compound  space group  system  method  remark  result
electron-induced heterolytic cleavage Hf(O)H2 → Hf(O)H⁺ + H⁻ with isomerization of the cation in the gas phase  -  -  r2SCAN-D4//ωB97X-D3(BJ)  not checked against measurements  thermochemical threshold energy at 0 K 9.63 eV
bare Cu(111)  -  ordered monolayer of the alkyne C14H26 (R-C≡CH → RCC* + ½ H2, R = dodecyl), 4.55 molecules per nm², 1 per cell  rev-vdW-DF2  this kind of calculation missed its lab check; such changes were mostly too negative  change in work function on coating -2.02 eV
wurtzite ZnO  P63mc  Cu on Zn's site, with the pure elements as reservoirs  HSE06 hybrid DFT  not checked against measurements  formation energy with Fermi level in mid gap 2.31 eV; most stable charge with Fermi level in mid gap 0.00 e; formation energy with Fermi level at valence band top (charge +1) 2.10 eV; formation energy with Fermi level at valence band top (charge 0) 2.31 eV
substrate-free cubic CeO2 film (Fm-3m fluorite phase, (110) orientation, 12 cation layers)  -  bare surfaces  r2SCAN+rVV10  not checked against measurements  surface stress along the cell's 5.43 Å edge (positive if tensile) -0.64 N/m; surface stress perpendicular to the cell's 5.43 Å edge (positive if tensile) 3.47 N/m; magnitude of the shear surface stress along the cell's 5.43 Å edge 0.01 N/m
an isolated pair of neutral O and Rb atoms  -  lowest electronic state found  scalar-relativistic r2SCAN  -  energy of the next electron configuration found above the lowest (0.25 Å apart) 0.45 eV; energy of the next electron configuration found above the lowest (2 Å apart) 0.69 eV
bcc Fe  -  vanadium on a lattice site  GGA-PBEsol  the same calculation in RPBE missed its lab check  isotropic principal value of the elastic dipole (positive if it expands the crystal) 3.0 eV
Si2N2O  Cmc21  vacancy of O next to a vacancy of O, in its lowest form at each charge  HSE06 hybrid DFT  not checked against measurements  transition level above valence band (0/-1) 5.19 eV; pressure coefficient of the transition level's height above the valence band (0/-1) 22 meV/GPa; pressure coefficient of the transition level's depth below the conduction band (0/-1) 36 meV/GPa
fluorine incorporated in place of oxygen in an amorphous In-Ga-O network (In-to-Ga ratio of 1 to 5)  -  average of 6 substituted O sites with 1 In and 2 Ga neighbors  HSE06 hybrid DFT  a learned potential made the glass; not checked against measurements  reaction energy of filling the O vacancy (negative if favourable) (from ½F2, charge 0 when empty and +1 when filled, Fermi level at the conduction band minimum) -4.00 eV